PBEsol run on Au-Cu-Ag-In compound Au2Cu3AgIn2 in C222 (remark: without LO-TO splitting) finished: highest optical phonon frequency at Γ = 188 cm⁻¹
PBEsol run on SrCaS6 in P-4 finished: hole effective mass m_h* harmonically averaged over directions = 1.179 m0, G_VRH = 29.53 GPa, isotropic Young's modulus in the Voigt–Reuss–Hill (VRH) scheme = 73.57 GPa, Γ-point frequency of the computational cell's topmost phonon branch = 449.4 cm⁻¹, mixing energy relative to SrS3 and CaS3 in the P-421m structure = 1.792 meV/atom, Hill-averaged Poisson ratio = 0.246
r²SCAN run on In2SiO5 in Cmcm finished: calculated band gap = 2.39 eV
r²SCAN run on In4Al2NSb5 in Pm finished: mean distance d_avg of the 4 nearest atoms from the Sb site = 2.761 Å